DFT results

Calculations on Au incorporated on the Ir sublattice (next to 1 Cr and 11 Ir) in CrIr₈ in I4/mmm, No. 139 (1-in-24 replacement) with PET-MAD-S 1.6 (machine-learned potential) yield a substitution energy of 1.09 eV.